In2Se (P-3m1) was studied in r2SCAN+rVV10, where its ε″ (interband, 3 eV) equals 15 and its ε″ (interband, 5 eV) equals 4.4.

Within DFT-r2SCAN, Sr3PdPt8 (R-3m) is found to have an ε″ (interband, 0.5 eV) of 61, an ε″ (interband, 0.75 eV) of 40, an ε″ (interband, 1 eV) of 37, an ε″ (interband, 1.25 eV) of 32, an ε″ (interband, 1.5 eV) of 36 and an ε″ (interband, 2 eV) of 22.

Ba2Sc2Bi2S (I4/mmm) was studied in r2SCAN+rVV10, where its ε″ (interband, 3 eV) equals 9.9 and its ε″ (interband, 5 eV) equals 6.5.

Within DFT-r2SCAN, monoclinic intermetallic MgIn<sub>2</sub>Ga<sub>3</sub> (C2/c, no. 15) is found to have an ε″ (interband, 0.5 eV) of 238, an ε″ (interband, 0.75 eV) of 123, an ε″ (interband, 1 eV) of 75, an ε″ (interband, 1.25 eV) of 50, an ε″ (interband, 1.5 eV) of 35 and an ε″ (interband, 2 eV) of 21.

Within DFT-r2SCAN, TaNb4Ni4P4 (I4/m) is found to have an ε″ (interband, 0.5 eV) of 58, an ε″ (interband, 0.75 eV) of 51, an ε″ (interband, 1 eV) of 42, an ε″ (interband, 1.25 eV) of 32, an ε″ (interband, 1.5 eV) of 30 and an ε″ (interband, 2 eV) of 23.

tetragonal intermetallic PdPt<sub>5</sub>Cu<sub>4</sub> (P4/mmm, no. 123) was studied in DFT-r2SCAN, where its ε″ (interband, 0.5 eV) equals 76, its ε″ (interband, 0.75 eV) equals 50, its ε″ (interband, 1 eV) equals 39, its ε″ (interband, 1.25 eV) equals 32, its ε″ (interband, 1.5 eV) equals 25 and its ε″ (interband, 2 eV) equals 18.

Within DFT-r2SCAN, tetragonal intermetallic La<sub>2</sub>Rh<sub>4</sub>GaSn<sub>3</sub> (P-4m2, no. 115) is found to have an ε″ (interband, 0.5 eV) of 70, an ε″ (interband, 0.75 eV) of 52, an ε″ (interband, 1 eV) of 33, an ε″ (interband, 1.25 eV) of 20, an ε″ (interband, 1.5 eV) of 14 and an ε″ (interband, 2 eV) of 15.

Within DFT-r2SCAN, ScRe2 (P63/mmc) is found to have an ε″ (interband, 0.5 eV) of 64, an ε″ (interband, 0.75 eV) of 56, an ε″ (interband, 1 eV) of 50, an ε″ (interband, 1.25 eV) of 44, an ε″ (interband, 1.5 eV) of 44 and an ε″ (interband, 2 eV) of 32.

Within DFT-r2SCAN, tetragonal intermetallic Ti<sub>5</sub>Mo<sub>4</sub>In (P4/mmm, no. 123) is found to have an ε″ (interband, 3 eV) of 19 and an ε″ (interband, 5 eV) of 13.

Sm3InN (Pm-3m) was studied in DFT-r2SCAN, where its ε″ (interband, 0.5 eV) equals 0.03, its ε″ (interband, 0.75 eV) equals 0.02, its ε″ (interband, 1 eV) equals 3.3, its ε″ (interband, 1.25 eV) equals 15, its ε″ (interband, 1.5 eV) equals 18 and its ε″ (interband, 2 eV) equals 34.

Within DFT-r2SCAN, orthorhombic intermetallic Mg<sub>2</sub>Ir<sub>3</sub>Sn (Cmmm, no. 65) is found to have an ε″ (interband, 3 eV) of 13 and an ε″ (interband, 5 eV) of 7.2.

Within DFT-r2SCAN, Ca2Al3Si4 (Cmc21) is found to have an ε″ (interband, 0.5 eV) of 90, an ε″ (interband, 0.75 eV) of 59, an ε″ (interband, 1 eV) of 47, an ε″ (interband, 1.25 eV) of 41, an ε″ (interband, 1.5 eV) of 38 and an ε″ (interband, 2 eV) of 32.

orthorhombic samarium ruthenium germanide Sm<sub>2</sub>Ru<sub>3</sub>Ge<sub>5</sub> (Ibam, no. 72) was studied in DFT-r2SCAN, where its ε″ (interband, 3 eV) equals 14 and its ε″ (interband, 5 eV) equals 11.

cubic intermetallic FeRuRhGa (F-43m, no. 216) was studied in DFT-r2SCAN, where its ε″ (interband, 0.5 eV) equals 23, its ε″ (interband, 0.75 eV) equals 16, its ε″ (interband, 1 eV) equals 13, its ε″ (interband, 1.25 eV) equals 13, its ε″ (interband, 1.5 eV) equals 23 and its ε″ (interband, 2 eV) equals 32.

Within DFT-r2SCAN, cubic magnesium palladium silver germanide MgPdAgGe (F-43m, no. 216) is found to have an ε″ (interband, 0.5 eV) of 34, an ε″ (interband, 0.75 eV) of 27, an ε″ (interband, 1 eV) of 16, an ε″ (interband, 1.25 eV) of 12, an ε″ (interband, 1.5 eV) of 7.9 and an ε″ (interband, 2 eV) of 16.

Within r2SCAN+rVV10, cubic Sr<sub>6</sub>Bi<sub>2</sub>ON (Fm-3m, no. 225) is found to have an ε″ (interband, 3 eV) of 8.5 and an ε″ (interband, 5 eV) of 5.5.